DFT results

AlB₃Sb₂As₂ (Cmm2) / DFT-r2SCAN (remark: doubtful: it includes the strain energy of another functional's geometry) / mixing energy relative to AlB₃Sb₄ and AlB₃As₄ in the P4̄3m structure: 53.98 meV/atom
AlB₃Sb₃As (R3m) / PBEsol+D3 (remark: doubtful: it includes the strain energy of another functional's geometry) / mixing energy relative to AlB₃Sb₄ and AlB₃As₄ in the P4̄3m structure: 30.14 meV/atom